DFT results

- polar orthorhombic (Pca21) ZrO2 with La on 3.12% of the cation sites and F on 1.56% of the anion sites, stress-free, one quasi-random Zr31LaO63F cell: HSE ε$_{r}$^S (static, mean) 25.2, static dielectric constant for E ∥ a (long axis), clamped cell 21.2, constant-strain static dielectric constant, b-axis component 27.2, clamped static relative permittivity along the polar axis c 27.2
- gadolinium and scandium co-doped monoclinic Hf$_{0.5}$Zr$_{0.5}$O$_{2}$ (P21/c) on 6.25% and 6.25% of cation sites respectively, with 3.12% of O sites vacant for charge compensation, cell and ions relaxed to zero stress, single Hf$_{14}$Zr$_{14}$Gd$_{2}$Sc$_{2}$O$_{62}$ SQS cell: r2SCAN+rVV10 ε$_{r}$^S (static, mean) 18.0, smallest eigenvalue of the static ε$_{r}$ tensor at zero strain change 15.3, middle principal static relative permittivity at fixed strain 18.5, largest principal static dielectric constant at fixed strain 20.2
- monoclinic Hf$_{0.5}$Zr$_{0.5}$O$_{2}$, space group P21/c, doped with gadolinium (6.25% of cation sites) and containing 1.56% compensating oxygen vacancies, polar-phase (001) in-plane lattice, ε$_{∥}$ = +1%, this phase in its lowest-energy epitaxial orientation, single quasirandom Hf$_{15}$Zr$_{15}$Gd$_{2}$O$_{63}$ supercell: r2SCAN+rVV10 (remark: not checked against measurements) ε$_{r}$^S (static, mean) 18.8, out-of-plane static dielectric constant (constant strain, long axis parallel to the film normal, twofold axis perpendicular to it) 15.9, average high-frequency dielectric constant ε$_{∞}$ 4.68, smallest eigenvalue of the static ε$_{r}$ tensor at zero strain change 15.6, middle principal static relative permittivity at fixed strain 20.2, largest principal static dielectric constant at fixed strain 20.7
- HfO$_{2}$ in the P21/c phase with Zr/(total cations) = 25% and the dopants filling adjacent cation sheets one at a time perpendicular to the polar cell's a axis, no external stress, supercell composition Hf$_{24}$Zr$_{8}$O$_{64}$: r2SCAN+rVV10 ε$_{r}$^S (static, mean) 17.9, smallest eigenvalue of the static ε$_{r}$ tensor at zero strain change 14.6, middle principal static relative permittivity at fixed strain 18.7, largest principal static dielectric constant at fixed strain 20.4
- a (110) superlattice of rutile TiO2 and ZrO2, 3 and 1 cation planes in turn, stress-free, space group Pm, the ideal rutile cell's axes a ≤ b, single domain at 0 K and fixed strain: GGA-PBEsol (remark: the same calculation in r2SCAN+rVV10 missed its lab check; the rutile cell can't hold a distortion that may lower it; functionals give different space groups; the cell is polar, so this may be a frozen ferroelectric's response; undoped rutile TiO2 comes out much too soft) average static dielectric constant 103, static ε$_{r}$ normal to the layers 117, static dielectric tensor component ε$_{aa}$ 74.6, b-axis static dielectric constant 74.6, static permittivity parallel to the c axis 158
- cell of 16 MgO formula units in the NaCl structure with 4 Be substituting for Mg, one quasi-random cell, (111) film at -1% biaxial strain, space group P1, pseudocubic axes a ≤ b ≤ c, single domain at 0 K and fixed strain: DFT-LDA (remark: the same calculation in r2SCAN+rVV10 missed its lab check; for one orientation of the dopants; r2SCAN+rVV10 misses the rise in permittivity seen in real (Be,Mg)O films) average static dielectric constant 9.76, static relative permittivity along the film normal 9.05, static dielectric tensor component ε$_{aa}$ 9.98, b-axis static dielectric constant 9.32, static permittivity parallel to the c axis 9.97
- tetragonal (P42/nmc) Hf0.5Zr0.5O2 with Mn on 6.25% of the cation sites and compensating vacancies on 3.12% of the O sites, stress-free, one quasi-random Hf15Zr15Mn2O62 cell: HSE (remark: the same calculation in r2SCAN+rVV10 missed its lab check) ε$_{r}$^S (static, mean) 44.0, smallest eigenvalue of the static ε$_{r}$ tensor at zero strain change 20.3, middle principal static relative permittivity at fixed strain 41.0, largest principal static dielectric constant at fixed strain 70.9
- P21/c HfO$_{2}$ with 6.25% of the cations replaced by Y and 6.25% by Nb, cell and ions relaxed to zero stress, single Hf$_{28}$Y$_{2}$Nb$_{2}$O$_{64}$ SQS cell: GGA-PBEsol ε$_{r}$^S (static, mean) 19.3, smallest eigenvalue of the static ε$_{r}$ tensor at zero strain change 15.6, middle principal static relative permittivity at fixed strain 20.1, largest principal static dielectric constant at fixed strain 22.1
- scandium-doped tetragonal Hf$_{0.5}$Zr$_{0.5}$O$_{2}$ (space group P42/nmc) with Sc on 6.25% of its cation sites and compensating vacancies on 1.56% of its O sites, polar-phase (111) in-plane lattice, ε$_{∥}$ = -3%, this phase in its lowest-energy epitaxial orientation, single quasirandom Hf$_{15}$Zr$_{15}$Sc$_{2}$O$_{63}$ supercell: DFT-LDA (remark: the same calculation in r2SCAN+rVV10 missed its lab check; the tetragonal cell is distorted, and is tetragonal only on average) ε$_{r}$^S (static, mean) 22.1, strain-clamped static relative permittivity normal to the film, c axis at about 55° to the normal 19.6, smallest eigenvalue of the static ε$_{r}$ tensor at zero strain change 17.0, middle principal static relative permittivity at fixed strain 22.5, largest principal static dielectric constant at fixed strain 26.8
- monoclinic Hf$_{0.5}$Zr$_{0.5}$O$_{2}$, space group P21/c, doped with magnesium (6.25% of cation sites) and containing 3.12% compensating oxygen vacancies, polar-phase (111) in-plane lattice, ε$_{∥}$ = +2%, this phase in its lowest-energy epitaxial orientation, single quasirandom Hf$_{15}$Zr$_{15}$Mg$_{2}$O$_{62}$ supercell: r²SCAN (remark: not checked against measurements) ε$_{r}$^S (static, mean) 19.9, static ε$_{zz}$ at fixed strain, z along the film normal, the long axis at about 55° and the twofold axis at about 55° to z, and z within the obtuse angle 19.5, average high-frequency dielectric constant ε$_{∞}$ 4.68, smallest eigenvalue of the static ε$_{r}$ tensor at zero strain change 17.0, middle principal static relative permittivity at fixed strain 20.2, largest principal static dielectric constant at fixed strain 22.5
- magnesium-doped tetragonal ZrO$_{2}$ (space group P42/nmc) with Mg on 9.38% of its cation sites and compensating vacancies on 4.69% of its O sites, cell and ions relaxed to zero stress, single Zr$_{29}$Mg$_{3}$O$_{61}$ SQS cell: r²SCAN (remark: the same calculation in r2SCAN+rVV10 missed its lab check; the atoms moved further after the cell was relaxed, which leaves some stress) ε$_{r}$^S (static, mean) 36.1, smallest eigenvalue of the static ε$_{r}$ tensor at zero strain change 23.7, middle principal static relative permittivity at fixed strain 41.2, largest principal static dielectric constant at fixed strain 43.3
- perovskite cell of 8 SrTiO$_{3}$ units with 4 of its strontium atoms replaced by calcium, one quasi-random cell, (001) film at 0% biaxial strain, space group Pm, pseudocubic axes a ≤ b, single domain at 0 K and fixed strain: DFT-LDA (remark: the same calculation in r2SCAN+rVV10 missed its lab check; the perovskite cell's tilts and polarity may come from its cation order; for one orientation of the dopants; the cell is polar, so this may be a frozen ferroelectric's response; omits the quantum motion that keeps real SrTiO3 non-polar) average static dielectric constant 189, static relative permittivity along the film normal 129, static dielectric tensor component ε$_{aa}$ 52.7, b-axis static dielectric constant 386, static permittivity parallel to the c axis 129
- O-deficient monoclinic ZrO$_{2}$ (P21/c) with 3.12% of O sites vacant and uncompensated, no external stress, supercell composition Zr$_{32}$O$_{62}$: r²SCAN (remark: not checked against measurements) ε$_{r}$^S (static, mean) 20.4, average high-frequency dielectric constant ε$_{∞}$ 5.46, smallest eigenvalue of the static ε$_{r}$ tensor at zero strain change 16.6, middle principal static relative permittivity at fixed strain 21.4, largest principal static dielectric constant at fixed strain 23.1
- monoclinic P21/c Hf$_{0.75}$Zr$_{0.25}$O$_{2}$, cell and ions relaxed to zero stress, single Hf$_{24}$Zr$_{8}$O$_{64}$ SQS cell: r2SCAN+rVV10 ε$_{r}$^S (static, mean) 17.9, smallest eigenvalue of the static ε$_{r}$ tensor at zero strain change 14.6, middle principal static relative permittivity at fixed strain 18.6, largest principal static dielectric constant at fixed strain 20.4
- monoclinic (P21/c) Hf0.75Zr0.25O2 with uncompensated vacancies on 6.25% of the O sites, stress-free, one quasi-random Hf24Zr8O60 cell: r2SCAN+rVV10 (remark: not checked against measurements) ε$_{r}$^S (static, mean) 18.6, average high-frequency dielectric constant ε$_{∞}$ 5.52, smallest eigenvalue of the static ε$_{r}$ tensor at zero strain change 15.4, middle principal static relative permittivity at fixed strain 19.1, largest principal static dielectric constant at fixed strain 21.2
- t-phase (P42/nmc) HfO$_{2}$ with Sn dopants on 6.25% of cation sites and non-charge-compensating vacancies on 3.12% of O sites, cell and ions relaxed to zero stress, single Hf$_{30}$Sn$_{2}$O$_{62}$ SQS cell: r²SCAN (remark: the same calculation in r2SCAN+rVV10 missed its lab check; the tetragonal cell is distorted, and is tetragonal only on average; the cell is held, and may deform if free) ε$_{r}$^S (static, mean) 41.8, smallest eigenvalue of the static ε$_{r}$ tensor at zero strain change 19.8, middle principal static relative permittivity at fixed strain 49.6, largest principal static dielectric constant at fixed strain 56.0
- P21/c ZrO$_{2}$ co-doped with 3.12% Gd on the cation sublattice and 1.56% F on the anion sublattice, cell and ions relaxed to zero stress, single Zr$_{31}$GdO$_{63}$F SQS cell: HSE ε$_{r}$^S (static, mean) 19.2, smallest eigenvalue of the static ε$_{r}$ tensor at zero strain change 16.2, middle principal static relative permittivity at fixed strain 19.9, largest principal static dielectric constant at fixed strain 21.4
- polar orthorhombic ZrO$_{2}$ (space group 29) with a cation-site Ce fraction of 12.5%, (001) film, 0% epitaxial strain, one Zr$_{28}$Ce$_{4}$O$_{64}$ SQS supercell: r²SCAN (remark: not checked against measurements) ε$_{r}$^S (static, mean) 28.8, static dielectric constant normal to the film at fixed strain 32.5, average high-frequency dielectric constant ε$_{∞}$ 5.29, static dielectric constant for E ∥ a (long axis), clamped cell 23.9, constant-strain static dielectric constant, b-axis component 30.1, clamped static relative permittivity along the polar axis c 32.5
- GdScO$_{3}$ perovskite, (001)-oriented film under -2% biaxial strain, space group P21/m, pseudocubic axes with a ≤ b, single domain, 0 K, constant strain: GGA-PBEsol (remark: not checked against measurements) average static dielectric constant 26.0, static relative permittivity along the film normal 28.6, static dielectric tensor component ε$_{aa}$ 21.1, b-axis static dielectric constant 28.3, static permittivity parallel to the c axis 28.5
- Pca21-phase Hf$_{0.5}$Zr$_{0.5}$O$_{2}$ doped with 6.25% La and 3.12% Si (cation-site basis) and containing 1.56% compensating O vacancies (O-site basis), cell and ions relaxed to zero stress, single Zr$_{15}$Hf$_{14}$La$_{2}$SiO$_{63}$ SQS cell: HSE ε$_{r}$^S (static, mean) 24.4, static dielectric constant for E ∥ a (long axis), clamped cell 20.6, constant-strain static dielectric constant, b-axis component 25.9, clamped static relative permittivity along the polar axis c 26.8
- perovskite SrHfO$_{3}$ supercell of 8 formula units with 1 Sr removed and 2 H added interstitially, stress-free Pm cell, most stable ordering found, pseudocubic frame with a ≤ b ≤ c, single-domain state at 0 K, strain held fixed: r2SCAN+rVV10 with PBEsol's Born charges and ε∞ (remark: this method missed its lab check) average static dielectric constant 25.8, static dielectric tensor component ε$_{aa}$ 26.8, b-axis static dielectric constant 25.2, static permittivity parallel to the c axis 25.4
- HfO$_{2}$ (polar orthorhombic Pca2₁) doped with Sr on 6.25% of the cation sublattice and charge-balanced by vacancies on 3.12% of O sites, (111) film, +2% epitaxial strain, one Hf$_{30}$Sr$_{2}$O$_{62}$ SQS supercell: r2SCAN+rVV10 (remark: not checked against measurements; the polar phase is strongly distorted) ε$_{r}$^S (static, mean) 26.3, static dielectric constant normal to the film at fixed strain 26.1, average high-frequency dielectric constant ε$_{∞}$ 4.60, static dielectric constant for E ∥ a (long axis), clamped cell 21.2, constant-strain static dielectric constant, b-axis component 25.6, clamped static relative permittivity along the polar axis c 32.2
- monoclinic (P21/c) HfO2 with Lu on 6.25% of the cation sites and compensating vacancies on 1.56% of the O sites, stress-free, one quasi-random Hf30Lu2O63 cell: r2SCAN+rVV10 ε$_{r}$^S (static, mean) 17.0, smallest eigenvalue of the static ε$_{r}$ tensor at zero strain change 14.2, middle principal static relative permittivity at fixed strain 17.7, largest principal static dielectric constant at fixed strain 19.1
- a (100) superlattice of rutile TiO2 and GeO2, 1 and 1 cation planes in turn, stress-free, space group Cmmm, the ideal rutile cell's axes, single domain at 0 K and fixed strain: GGA-PBEsol (remark: the same calculation in r2SCAN+rVV10 missed its lab check; undoped rutile TiO2 comes out much too soft) average static dielectric constant 81.3, static ε$_{r}$ normal to the layers 32.4, static dielectric tensor component ε$_{aa}$ 32.4, b-axis static dielectric constant 32.4, static permittivity parallel to the c axis 179
- nickel-doped tetragonal HfO$_{2}$ (space group P42/nmc) with Ni on 6.25% of its cation sites and compensating vacancies on 3.12% of its O sites, cell and ions relaxed to zero stress, single Hf$_{30}$Ni$_{2}$O$_{62}$ SQS cell: r2SCAN+rVV10 (remark: this method missed its lab check; the tetragonal cell is distorted, and is tetragonal only on average; functionals disagree widely) ε$_{r}$^S (static, mean) 30.9, smallest eigenvalue of the static ε$_{r}$ tensor at zero strain change 18.9, middle principal static relative permittivity at fixed strain 30.1, largest principal static dielectric constant at fixed strain 43.6
- polar orthorhombic (Pca21) HfO2 with Ca on 3.12% of the cation sites and compensating vacancies on 1.56% of the O sites, (111) film at +1% biaxial strain, one quasi-random Hf31CaO63 cell: r²SCAN (remark: not checked against measurements) ε$_{r}$^S (static, mean) 22.6, static dielectric constant normal to the film at fixed strain 22.0, average high-frequency dielectric constant ε$_{∞}$ 4.64, static dielectric constant for E ∥ a (long axis), clamped cell 19.8, constant-strain static dielectric constant, b-axis component 24.2, clamped static relative permittivity along the polar axis c 23.7
- anatase cell of 8 TiO$_{2}$ units with boron replacing 1 of the titanium atoms and 1 H in the interstices, most stable of the configurations tested, unstressed P1 structure, axes as in ideal anatase with a ≤ b, single-domain constant-strain values at 0 K: r2SCAN+rVV10 with PBEsol's Born charges and ε∞ (remark: this method missed its lab check; the cell is polar, so this may be a frozen ferroelectric's response) average static dielectric constant 39.6, static dielectric tensor component ε$_{aa}$ 48.7, b-axis static dielectric constant 50.0, static permittivity parallel to the c axis 20.0
- tetragonal (P42/nmc) Hf0.5Zr0.5O2 with Ti on 6.25% of the cation sites, clamped to the polar phase's (111) plane at +2% biaxial strain, in its own lowest orientation, one quasi-random Hf15Zr15Ti2O64 cell: DFT-LDA (remark: the same calculation in r2SCAN+rVV10 missed its lab check; the tetragonal cell is distorted, and is tetragonal only on average) ε$_{r}$^S (static, mean) 36.8, strain-clamped static relative permittivity normal to the film, c axis at about 55° to the normal 28.5, smallest eigenvalue of the static ε$_{r}$ tensor at zero strain change 20.0, middle principal static relative permittivity at fixed strain 34.0, largest principal static dielectric constant at fixed strain 56.3
- iron-doped tetragonal ZrO$_{2}$ (space group P42/nmc) with Fe on 6.25% of its cation sites and compensating vacancies on 1.56% of its O sites, cell and ions relaxed to zero stress, single Zr$_{30}$Fe$_{2}$O$_{63}$ SQS cell: GGA-PBEsol (remark: the same calculation in r2SCAN+rVV10 missed its lab check; the cell is held, and may deform if free) ε$_{r}$^S (static, mean) 50.5, smallest eigenvalue of the static ε$_{r}$ tensor at zero strain change 21.3, middle principal static relative permittivity at fixed strain 60.9, largest principal static dielectric constant at fixed strain 69.3
- Hf$_{0.5}$Zr$_{0.5}$O$_{2}$ in the polar orthorhombic phase (space group Pca2_1, No. 29) with uncompensated V_O on 1.56% of O sites, (111) film, -2% epitaxial strain, one Hf$_{16}$Zr$_{16}$O$_{63}$ SQS supercell: GGA-PBEsol (remark: not checked against measurements) ε$_{r}$^S (static, mean) 23.1, static dielectric constant normal to the film at fixed strain 24.6, average high-frequency dielectric constant ε$_{∞}$ 5.57, static dielectric constant for E ∥ a (long axis), clamped cell 20.3, constant-strain static dielectric constant, b-axis component 24.9, clamped static relative permittivity along the polar axis c 24.0
- P21/c Hf$_{0.5}$Zr$_{0.5}$O$_{2}$ co-doped with 3.12% Al on the cation sublattice and 1.56% F on the anion sublattice, cell and ions relaxed to zero stress, single Zr$_{16}$Hf$_{15}$AlO$_{63}$F SQS cell: GGA-PBEsol ε$_{r}$^S (static, mean) 19.1, smallest eigenvalue of the static ε$_{r}$ tensor at zero strain change 15.8, middle principal static relative permittivity at fixed strain 20.0, largest principal static dielectric constant at fixed strain 21.6
- perovskite SrTiO3, (110) film at +1% biaxial strain, space group Cc, pseudocubic axes a ≤ b, single domain at 0 K and fixed strain: GGA-PBEsol (remark: the same calculation in r2SCAN+rVV10 missed its lab check; a very soft mode makes the permittivity uncertain normal to the film; the cell is polar, so this may be a frozen ferroelectric's response; omits the quantum motion that keeps real SrTiO3 non-polar) average static dielectric constant 237, static relative permittivity along the film normal 234, static dielectric tensor component ε$_{aa}$ 307, b-axis static dielectric constant 307, static permittivity parallel to the c axis 96.7